Computed values

WO3 in P21/c, Zn on W's site; DFT (r2SCAN) (remark: the spin is unsure; this charge state isn't settled); local magnetic moment on the Zn atom in charge state +1, within its PAW sphere 0.00 μ_B; local magnetic moment on the Zn atom in charge state -1, within its PAW sphere 0.00 μ_B